We ran GGA-PBEsol on Fe₂AlB₂ MAB phase (biaxially strained by +1.6% in the (001) plane) and found that its maximum first-shell bond length around aluminum is 2.307 Å and its (001) out-of-plane strain is -1.344 %.
When Al4NAs3 (Amm2) is calculated with r²SCAN, the maximum first-shell bond length around aluminum is 2.356 Å.
When Mg₂AlSi₂ (Immm, no. 71) (uniaxial strain ε = -0.8% along [010]) is calculated with r²SCAN, the maximum first-shell bond length around aluminum is 2.543 Å and the average transverse strain is 0.106 %.
We ran r²SCAN on Ca₂Pt₂Al (Immm, no. 71) and found that its maximum first-shell bond length around aluminum is 2.517 Å.
When HfZr2CoNi2Al3 (Amm2) (+1% biaxial strain in the (001) plane) is calculated with r²SCAN, the maximum first-shell bond length around aluminum is 3.021 Å and the (001) out-of-plane strain is -0.959 %.
When CuAl₆ (C2/m, no. 12) (external pressure of 5 GPa) is calculated with r²SCAN, the maximum first-shell bond length around aluminum is 2.800 Å and the relative volume variation is -4.459 %.
We ran GGA-PBEsol on In₂Al₃PAs₄ (Imm2, no. 44) (biaxially strained by +1% in the (001) plane) and found that its maximum first-shell bond length around aluminum is 2.487 Å and its (001) out-of-plane strain is -1.098 %.
When Ta₂Mn₃Al (Cmmm, no. 65) (biaxially strained by +1.2% in the (001) plane) is calculated with GGA-PBEsol, the maximum first-shell bond length around aluminum is 3.004 Å and the (001) out-of-plane strain is -0.885 %.
We ran HSE06+D3 on InAlCl6 (C2) (+1.5% uniaxial strain along [100]) and found that its maximum first-shell bond length around aluminum is 2.337 Å and its average transverse strain is -0.377 %.
We ran r²SCAN on IrCoRhAl₄ (Amm2, no. 38) and found that its maximum first-shell bond length around aluminum is 3.075 Å.
We ran GGA-PBEsol on Ag₅Al₆ (Immm, no. 71) (external pressure of 4.5 GPa) and found that its maximum first-shell bond length around aluminum is 3.150 Å and its relative volume variation is -4.394 %.
We ran GGA-PBEsol on Pd₆CoAl₂ (Fmmm, no. 69) (biaxially strained by +1% in the (001) plane) and found that its maximum first-shell bond length around aluminum is 2.972 Å and its (001) out-of-plane strain is -1.304 %.